DFT results

Ru(acac)3 adsorbed on Ru(10-15) precovered with 5.9 NH per nm² (1.69 nm² cell, acac: acetylacetonate) was studied in rev-vdW-DF2 (remark: the layer rearranges into a higher form than its reference, and a lower one may exist; the search may have missed a lower arrangement of the layer), where its sum of net atomic Bader charges over the adsorbate equals -1.49 e, its adsorption-induced work function shift Δφ equals -0.66 eV and its upper end of the adsorbate's harmonic vibrational spectrum equals 3103 cm⁻¹.
HCO* on Rh(211) at an acac precoverage of 1.7 nm⁻² (1.78 nm² cell, acac: acetylacetonate) was studied in rev-vdW-DF2, where its sum of net atomic Bader charges over the adsorbate equals -0.27 e, its adsorption-induced work function shift Δφ equals -0.01 eV and its upper end of the adsorbate's harmonic vibrational spectrum equals 2828 cm⁻¹.
Within rev-vdW-DF2, MoCl4 adsorbed on Mo(110) precovered with 14.3 Al per nm² (1.12 nm² cell) (remark: it may split as it lands) is found to have a sum of net atomic Bader charges over the adsorbate of -3.04 e, an adsorption-induced work function shift Δφ of 0.28 eV and an upper end of the adsorbate's harmonic vibrational spectrum of 313 cm⁻¹.